{"compound": "cubic Al₁₂Mg₁₆Th", "space_group": "I4̄3m, no. 217", "system": "(100)-oriented surface", "method": "DFT-r2SCAN", "work function φ [eV]": 3.93}
{"compound": "NiAs-type IrSb", "system": "(213̄0)-oriented surface", "method": "DFT-r2SCAN", "work function φ [eV]": 4.93}